At the r²SCAN level, AgCu2S2O10 (space group C2/m) (-3% uniaxial strain along [010]) (remark: doubtful: two programs disagree under PBEsol) shows a spectral reflectance at 589 nm of 12.47 %.
According to LAK, NiPt3Si8 (space group Pm-3m) has a spectral reflectance at 589 nm of 33.87 %, a RI at 193 nm of 2.103 and an absorption index k at 193 nm of 2.059.
At the GGA-PBEsol level, NbIrNiAl (space group P42/mmc) shows a spectral reflectance at 589 nm of 51.04 %, a RI at 589 nm of 3.363, an absorption index k at 589 nm of 2.905, a RI at 193 nm of 1.683 and an absorption index k at 193 nm of 2.379.
According to HSE, KNaLiCu3P2 (space group R3m) (remark: doubtful) has a spectral reflectance at 589 nm of 41.03 % and an absorption index k at 589 nm of 1.173.
At the BEEF-vdW level, MoCo4Cu (space group I422) (remark: doubtful) shows a spectral reflectance at 589 nm of 63.51 %, a RI at 589 nm of 4.078, an absorption index k at 589 nm of 4.349, a RI at 193 nm of 1.092 and an absorption index k at 193 nm of 2.328.
At the r²SCAN level, BaNiCl6 (space group R-3m) (remark: doubtful: two programs disagree under PBEsol) shows a spectral reflectance at 589 nm of 19.12 % and an absorption index k at 589 nm of 1.057.
At the GGA-PBEsol level, ζ′-Au5Sn shows a spectral reflectance at 589 nm of 69.18 %, a RI at 589 nm of 1.779, an absorption index k at 589 nm of 3.920 and an absorption index k at 193 nm of 1.747.
According to GGA-PBEsol, alpha-tungsten monoboride (space group I41/amd) (+3% uniaxial strain along [100]) has a spectral reflectance at 589 nm of 62.46 %, a RI at 589 nm of 3.587, an absorption index k at 589 nm of 4.145, a RI at 193 nm of 2.176 and an absorption index k at 193 nm of 2.603.
At the r²SCAN level, HfTiP (space group P-62m) (-1% uniaxial strain along [11-20]) shows a spectral reflectance at 589 nm of 61.63 %, a RI at 589 nm of 3.106, an absorption index k at 589 nm of 3.940, a RI at 193 nm of 2.311 and an absorption index k at 193 nm of 2.007.
At the DFT-LDA level, Nb4InGaC2 (space group P-6m2) shows a spectral reflectance at 589 nm of 48.54 %, a RI at 589 nm of 3.939, an absorption index k at 589 nm of 2.495, a RI at 193 nm of 2.118 and an absorption index k at 193 nm of 2.659.
According to GGA-PBEsol, PrMo2Si2C (space group P4/mmm) (-1.5% biaxial strain in the (001) plane) has a spectral reflectance at 589 nm of 50.58 %, a RI at 589 nm of 3.218, an absorption index k at 589 nm of 2.873, a RI at 193 nm of 1.918 and an absorption index k at 193 nm of 2.461.
At the DFT-LDA level, NaGaTe2 (space group R-3m) shows a spectral reflectance at 589 nm of 41.35 %, a RI at 589 nm of 3.833, an absorption index k at 589 nm of 1.669, a RI at 193 nm of 1.019 and an absorption index k at 193 nm of 2.074.
According to r2SCAN+D3(BJ), TiAsSe4 (space group P2/m) has a spectral reflectance at 589 nm of 35.98 %, a RI at 589 nm of 2.924, an absorption index k at 589 nm of 1.695, a RI at 193 nm of 0.686 and an absorption index k at 193 nm of 2.155.
According to GGA-PBEsol, Pd5PbSb (space group P4/mmm) has a spectral reflectance at 589 nm of 65.98 %, an absorption index k at 589 nm of 3.997, a RI at 193 nm of 1.276 and an absorption index k at 193 nm of 1.767.
At the HSE06+BSE level, Ca2Si3O8 (space group C2/m) (+1% biaxial strain in the (001) plane, other dimensions held) shows a spectral reflectance at 589 nm of 8.677 % and a RI at 589 nm of 1.835.
According to r²SCAN, TiNbAl6 (space group Cmme) (at 6 GPa) has a spectral reflectance at 589 nm of 52.46 %, a RI at 589 nm of 4.576, an absorption index k at 589 nm of 2.722, a RI at 193 nm of 1.450 and an absorption index k at 193 nm of 3.294.
At the GGA-PBEsol level, La2Cu3AlSn4 (space group P-4m2) shows a spectral reflectance at 589 nm of 58.12 %, a RI at 589 nm of 3.377, an absorption index k at 589 nm of 3.619, a RI at 193 nm of 0.944 and an absorption index k at 193 nm of 2.345.
At the GGA-PBEsol level, VNi2Si (space group P21/m) (at 10 GPa) shows a spectral reflectance at 589 nm of 58.84 %, a RI at 589 nm of 3.665, an absorption index k at 589 nm of 3.723, a RI at 193 nm of 1.796 and an absorption index k at 193 nm of 1.988.
At the DFT-LDA level, Ag2ZnSnSTe3 (space group Cm) shows a spectral reflectance at 589 nm of 29.54 %, a RI at 589 nm of 3.159, an absorption index k at 589 nm of 0.796, a RI at 193 nm of 1.446 and an absorption index k at 193 nm of 2.084.
According to r²SCAN, V5RhCd2 (space group P-4m2) (on the lattice of V5RhGa2) has a spectral reflectance at 589 nm of 61.62 %, a RI at 589 nm of 3.439, an absorption index k at 589 nm of 4.017, a RI at 193 nm of 1.148 and an absorption index k at 193 nm of 2.244.
According to GGA-PBEsol, ScBiO4 (space group Cmmm) (+1% biaxial strain in the (010) plane, other dimensions held) has a spectral reflectance at 589 nm of 21.59 %, a RI at 589 nm of 2.616, an absorption index k at 589 nm of 0.519, a RI at 193 nm of 1.948 and an absorption index k at 193 nm of 1.496.
According to TM, TaCoNi2 (space group Amm2) (+3% biaxial strain in the (001) plane) has a spectral reflectance at 589 nm of 61.58 %, a RI at 589 nm of 4.778, an absorption index k at 589 nm of 4.045, a RI at 193 nm of 1.106 and an absorption index k at 193 nm of 2.399.
According to r2SCAN+rVV10, TaW2Al6 (space group C222) has a spectral reflectance at 589 nm of 49.37 %, a RI at 589 nm of 2.682, an absorption index k at 589 nm of 2.762, a RI at 193 nm of 2.267 and an absorption index k at 193 nm of 3.164.
At the GGA-PBEsol level, Cu3S2Se (space group P-4m2) shows a spectral reflectance at 589 nm of 83.26 %, a RI at 589 nm of 0.241, an absorption index k at 589 nm of 2.051, a RI at 193 nm of 1.846 and an absorption index k at 193 nm of 1.703.